Simulation summary

Crystal & Symmetry & Case & Method & E$_{f}$ (close antisite pair) [eV] \\
\hline
ZrFe$_{6}$Ge$_{4}$ & R$\bar{3}$m & iron–germanium anti-site defect pair, charge: 0 & r²SCAN & 1.98 \\